formula & space group & functional & remark & result \\
\hline
Ni-Pd-In compound Ni2PdIn3 & Cmmm, orthorhombic & PET-OMat-S (machine-learned potential) & - & Voigt–Reuss–Hill shear modulus 43.33 GPa; VRH Young's modulus 113.8 GPa; polycrystalline Poisson's ratio ν (Hill average) 0.313; speed of sound (longitudinal, polycrystalline) 4.354 km s⁻¹; polycrystalline transverse sound velocity 2.271 km s⁻¹; Debye characteristic temperature from elastic data 284.9 K \\
Au4Pb2P3Sb & Cm, monoclinic & PET-MAD-S 1.6 (machine-learned potential) & - & Voigt–Reuss–Hill shear modulus 19.27 GPa; VRH Young's modulus 52.65 GPa \\
GeTiO4 & Cmmm, orthorhombic & PET-MAD-S 1.6 (machine-learned potential) & - & Voigt–Reuss–Hill shear modulus 133.3 GPa; VRH Young's modulus 334.5 GPa; polycrystalline Poisson's ratio ν (Hill average) 0.255; speed of sound (longitudinal, polycrystalline) 8.855 km s⁻¹; polycrystalline transverse sound velocity 5.080 km s⁻¹; Debye characteristic temperature from elastic data 782.8 K \\
CuCo2BiO4 & C2/m & MACE-MPA-0 (machine-learned potential) & - & Voigt–Reuss–Hill shear modulus 37.35 GPa; VRH Young's modulus 99.54 GPa; polycrystalline Poisson's ratio ν (Hill average) 0.333; speed of sound (longitudinal, polycrystalline) 4.385 km s⁻¹; polycrystalline transverse sound velocity 2.196 km s⁻¹; Debye characteristic temperature from elastic data 318.7 K \\
L12 ScGa3 & Pm-3m, cubic & optB86b-vdW & - & Voigt–Reuss–Hill shear modulus 39.26 GPa; VRH Young's modulus 100.7 GPa; C11 135.9 GPa; C12 48.02 GPa; C44 36.41 GPa; polycrystalline Poisson's ratio ν (Hill average) 0.283 \\
Sn3SiO8 & R-3, rhombohedral & MACE-MPA-0 (machine-learned potential) & - & Voigt–Reuss–Hill shear modulus 113.5 GPa; VRH Young's modulus 293.1 GPa; C11 417.9 GPa; C12 174.2 GPa; C13 119.1 GPa; C33 440.3 GPa \\
titanium tungsten niobium silicide TiW2NbSi4 & Pmm2, orthorhombic & PET-MAD-S 1.6 (machine-learned potential) & doubtful: it relaxed to a cell whose proportions differ from the given one's by over 8% & Voigt–Reuss–Hill shear modulus 84.78 GPa; VRH Young's modulus 216.8 GPa; polycrystalline Poisson's ratio ν (Hill average) 0.278; speed of sound (longitudinal, polycrystalline) 5.777 km s⁻¹; polycrystalline transverse sound velocity 3.201 km s⁻¹; Debye characteristic temperature from elastic data 425.1 K \\
rock salt magnesium telluride & - & PBEsol & - & Voigt–Reuss–Hill shear modulus 33.17 GPa; VRH Young's modulus 81.60 GPa; E − EWZ -2.80 meV per atom \\
cadmium gallate (CdGa2O4) & I-4, tetragonal & MACE-MPA-0 (machine-learned potential) & - & Voigt–Reuss–Hill shear modulus 27.82 GPa; VRH Young's modulus 73.87 GPa; C11 104.2 GPa; C12 65.34 GPa; C13 59.94 GPa; C33 76.70 GPa \\
LiNiSi2 & Cmcm & MACE-MPA-0 (machine-learned potential) & doubtful: it relaxed to a cell whose proportions differ from the given one's by over 8% & Voigt–Reuss–Hill shear modulus 25.53 GPa; VRH Young's modulus 68.09 GPa \\
magnesium germanium nitride (MgGeN2) & P3m1, trigonal & MACE-MPA-0 (machine-learned potential) & - & Voigt–Reuss–Hill shear modulus 67.70 GPa; VRH Young's modulus 172.9 GPa; C11 227.2 GPa; C12 83.31 GPa; C13 68.96 GPa; C33 266.5 GPa \\
W-Ta-Fe compound W3TaFe8 & P3m1, trigonal & SevenNet-0 (machine-learned potential) & - & Voigt–Reuss–Hill shear modulus 77.81 GPa; VRH Young's modulus 210.8 GPa; C11 355.4 GPa; C12 183.3 GPa; C13 180.9 GPa; C33 376.2 GPa \\